Calculations on a Zn atom (bonded to 4 O; 2.99 Å from the defect) at an O vacancy (charge +2; the missing O was bonded to 1 In, 1 Ga and 1 Zn; nearest metals In at 1.7 Å, Zn at 2.1 Å, Zn at 3.0 Å, Ga at 3.1 Å and Ga at 3.4 Å) in a-InGaZnO4 with HSE06 on r²SCAN geometries (remark: such values missed their lab check; a learned potential made the glass; includes a lasting rearrangement of the glass) yield a zinc-67 quadrupolar coupling C_Q of 22.7 MHz.